Calculated properties

Within r2SCAN molecular dynamics, the recoil ejection of TiH from the surface of H-modified TiN(100) (11.2 H nm⁻² added to the bare surface) (outward normal recoil of the entire TiH group, E = 8.857 eV (4 Ti-N + 1 Ti-H bonds to the substrate, Ti depth 2.67 Å from the topmost atom), 0.71 nm² lateral cell, 0 K, 1 trajectory) is found to have a change in TiH height from 0 to 107.63 fs of 3.52 Å, a change in TiH height from 0 to 139.13 fs of 4.01 Å, a change in TiH height from 0 to 176.63 fs of 4.52 Å and a change in TiH height from 0 to 218.63 fs of 5.02 Å.